DFT results

Formula	Symmetry	Theory	Bulk elastic modulus [GPa]
Ti3MnO8	Cm	PET-OMat-S (machine-learned potential)	169
Sc3Pd2Ni	P-3m1, trigonal	GGA-PBEsol	123